{"formula": "the gas-phase abstraction MoH2(EtCp)2 + H → MoH2(cyclo[C(CHCH3)CHCHCHCH])(EtCp) + H2", "xc": "PBE0-D3(BJ)//ωB97X-D3(BJ)", "remark": "the same calculation in ωB97M-V missed its lab check on activation energies", "activation enthalpy ΔH‡ at 298 K for the doublet pathway from isolated reactants [kJ/mol]": 10.9}
{"formula": "vapor-phase conversion of Mo(CH₂CHCH₂)₄ and SiH₂Cl₂ into Mo(CH₂CHCH₂)₃Cl and SiH₂ClCH₂CHCH₂ by exchange of ligands", "xc": "PW6B95-D3(BJ)//ωB97X-D3(BJ)", "remark": "not checked against measurements; part of the path wasn't followed, so the barrier may be higher", "singlet TS enthalpy relative to isolated reactants (T = 298 K) [kJ/mol]": 118.9}
{"formula": "gas-phase proton-transfer reaction SiBr₂(OH)₂ + H₂O → SiBr(OH)₃ + HBr", "xc": "ωB97M-V//ωB97X-D3(BJ)", "remark": "this method missed its lab check on activation energies; part of the path wasn't followed, so the barrier may be higher", "singlet TS enthalpy relative to isolated reactants (T = 298 K) [kJ/mol]": 43.9}
{"formula": "gas-phase abstraction W((CH3)3CN)2(N(CH3)2)2 + H → W(CH3C(CH2)(CH3)N)((CH3)3CN)(N(CH3)2)2 + H2", "xc": "ωB97M-V//ωB97X-D3(BJ)", "remark": "this method missed its lab check on activation energies", "activation enthalpy ΔH‡ at 298 K for the doublet pathway from isolated reactants [kJ/mol]": 39.6}
{"formula": "gas-phase protolysis TaH3Cp2 + HCOOH → TaH2(HCOO)Cp2 + H2", "xc": "ωB97M-V//ωB97X-D3(BJ)", "remark": "this method missed its lab check on activation energies", "singlet TS enthalpy relative to isolated reactants (T = 298 K) [kJ/mol]": 92.5}
{"formula": "gas-phase abstraction Co(tmeda)Cl₂ + NH₂ → Co(CH₃N(CH₂)CH₂CH₂N(CH₃)CH₃)Cl₂ + NH₃", "case": "tmeda: tetramethylethylenediamine", "xc": "PW6B95-D3(BJ)//ωB97X-D3(BJ)", "remark": "the same calculation in ωB97M-V missed its lab check on activation energies", "298 K activation enthalpy for the triplet channel measured from the separated-reactant asymptote [kJ/mol]": 42.1}
{"formula": "gas-phase abstraction Sc(Me-amd)Cp2 + CH3 → Sc(CH3NC(CH2)NCH3)Cp2 + CH4", "case": "Me-amd: N,N'-dimethylacetamidinate", "xc": "r2SCAN-D4//ωB97X-D3(BJ)", "remark": "the same calculation in ωB97M-V missed its lab check on activation energies", "activation enthalpy ΔH‡ at 298 K for the doublet pathway from isolated reactants [kJ/mol]": 23.3}
{"formula": "Ga(C₂H₅)₃ + CH₃ → Ga(C₂H₄)(C₂H₅)₂ + CH₄ (abstraction, gas phase)", "xc": "PW6B95-D3(BJ)//ωB97X-D3(BJ)", "remark": "the same calculation in ωB97M-V missed its lab check on activation energies", "activation enthalpy ΔH‡ at 298 K for the doublet pathway from isolated reactants [kJ/mol]": 33.2}
{"formula": "vapor-phase conversion of SiF₄ and SiH₂Cl₂ into SiHF₃ and SiHCl₂F by exchange of ligands", "xc": "PBE0-D3(BJ)//ωB97X-D3(BJ)", "remark": "not checked against measurements", "singlet TS enthalpy relative to isolated reactants (T = 298 K) [kJ/mol]": 162.1}
{"formula": "vapor-phase conversion of HfH₃F and SiH₄ into HfH₄ and SiH₃F by exchange of ligands", "xc": "r2SCAN-D4//ωB97X-D3(BJ)", "remark": "not checked against measurements; the saddle lies below the separated products", "singlet TS enthalpy relative to isolated reactants (T = 298 K) [kJ/mol]": 100.3}
{"formula": "gas-phase proton-transfer reaction RhCl(CO)₂ + CH₃CH₂OH → Rh(CH₃CH₂O)(CO)₂ + HCl", "xc": "CCSD(T)//ωB97X-D3(BJ)", "remark": "the same calculation in ωB97M-V missed its lab check on activation energies; the saddle lies below the separated products; its basis overbinds saddles with such heavy atoms, so the barrier is probably too low", "singlet TS enthalpy relative to isolated reactants (T = 298 K) [kJ/mol]": 26.4}
{"formula": "gas-phase oxidative addition of H₂O to Ir(Me-amd)(CO) to give IrH(Me-amd)(OH)(CO)", "case": "Me-amd: N,N'-dimethylacetamidinate", "xc": "PBE0-D3(BJ)//ωB97X-D3(BJ)", "remark": "the same calculation in ωB97M-V missed its lab check on activation energies", "singlet TS enthalpy relative to isolated reactants (T = 298 K) [kJ/mol]": -43.5}
{"formula": "reaction of Ta(N(CH₃)₂)5 with Si₂H₆ in the gas phase to give TaH(N(CH₃)₂)4 and CH₃N(CH₃)SiH₂SiH₃", "xc": "r2SCAN-D4//ωB97X-D3(BJ)", "remark": "not checked against measurements", "singlet TS enthalpy relative to isolated reactants (T = 298 K) [kJ/mol]": 39.8}
{"formula": "the gas-phase abstraction Ir(EtCp)(CO)2 + OH → Ir(cyclo[C(CH2CH2)CHCHCHCH])(CO)2 + H2O", "xc": "ωB97M-V//ωB97X-D3(BJ)", "remark": "this method missed its lab check on activation energies", "activation enthalpy ΔH‡ at 298 K for the doublet pathway from isolated reactants [kJ/mol]": -8.3}
{"formula": "the gas-phase protolysis RhCl3 + H2O2 → Rh(OOH)Cl2 + HCl", "xc": "PBE0-D3(BJ)//ωB97X-D3(BJ)", "remark": "the same calculation in ωB97M-V missed its lab check on activation energies; the saddle lies below the separated products; a ground state's spin is unsure", "singlet TS enthalpy relative to isolated reactants (T = 298 K) [kJ/mol]": -40.5}
{"formula": "gas-phase protonolysis SnCl₂ + CH₃C(O)OH → Sn(CH₃C(O)O)Cl + HCl", "xc": "CCSD(T)//ωB97X-D3(BJ)", "remark": "the same calculation in ωB97M-V missed its lab check on activation energies; its basis overbinds saddles with such heavy atoms, so the barrier is probably too low", "singlet TS enthalpy relative to isolated reactants (T = 298 K) [kJ/mol]": -4.6}
{"formula": "the gas-phase silylation MoOF4 + SiHCl3 → MoO(SiCl3)F3 + HF", "xc": "PBE0-D3(BJ)//ωB97X-D3(BJ) (ωB97X-V for some structures)", "remark": "not checked against measurements", "singlet TS enthalpy relative to isolated reactants (T = 298 K) [kJ/mol]": 183.2}
{"formula": "gas-phase proton-transfer reaction SiCl(CH₃)₃ + HI → SiClI(CH₃)₂ + CH₄", "xc": "CCSD(T)//ωB97X-D3(BJ)", "remark": "the same calculation in ωB97M-V missed its lab check on activation energies; its basis overbinds saddles with such heavy atoms, so the barrier is probably too low", "singlet TS enthalpy relative to isolated reactants (T = 298 K) [kJ/mol]": 154.0}
{"formula": "vapor-phase conversion of VCl₄ and SiH₂Cl₂ into VHCl₃ and SiHCl₃ by exchange of ligands", "xc": "CCSD(T)//ωB97X-D3(BJ)", "remark": "not checked against measurements; its basis overbinds saddles with such heavy atoms, so the barrier is probably too low", "activation enthalpy ΔH‡ at 298 K for the doublet pathway from isolated reactants [kJ/mol]": 97.1}
{"formula": "gas-phase reaction between SiBr₄ and GeH₂ yielding the insertion product GeH₂BrSiBr₃", "xc": "r2SCAN-D4//ωB97X-D3(BJ)", "remark": "the same calculation in ωB97M-V missed its lab check on activation energies", "singlet TS enthalpy relative to isolated reactants (T = 298 K) [kJ/mol]": -19.0}
{"formula": "gas-phase protolysis Ir(MeCp)(cod) + N2H4 → Ir(NH2NH)(cod) + MeCpH", "case": "MeCpH: 1-methylcyclopentadiene, cod: 1,5-cyclooctadiene", "xc": "ωB97M-V//ωB97X-D3(BJ)", "remark": "this method missed its lab check on activation energies; the saddle lies below the separated products", "singlet TS enthalpy relative to isolated reactants (T = 298 K) [kJ/mol]": 135.3}
{"formula": "protonolysis reaction RhCl₃ + (CH₃)₃CNH₂ → Rh((CH₃)₃CNH)Cl₂ + HCl in the gas phase", "xc": "PBE0-D3(BJ)//ωB97X-D3(BJ)", "remark": "the same calculation in ωB97M-V missed its lab check on activation energies; a ground state's spin is unsure", "298 K activation enthalpy for the triplet channel measured from the separated-reactant asymptote [kJ/mol]": -20.7}
{"formula": "gas-phase protolysis Sc(Me-amd)Cp2 + HCOOH → Sc(Me-amd)(HCOO)Cp + CpH", "case": "Me-amd: N,N'-dimethylacetamidinate", "xc": "PW6B95-D3(BJ)//ωB97X-D3(BJ)", "remark": "the same calculation in ωB97M-V missed its lab check on activation energies", "singlet TS enthalpy relative to isolated reactants (T = 298 K) [kJ/mol]": 28.8}
{"formula": "W(CH₃)₆ + NH₂ → W(CH₂)(CH₃)₅ + NH₃ (abstraction, gas phase)", "xc": "r2SCAN-D4//ωB97X-D3(BJ)", "remark": "the same calculation in ωB97M-V missed its lab check on activation energies", "activation enthalpy ΔH‡ at 298 K for the doublet pathway from isolated reactants [kJ/mol]": -5.5}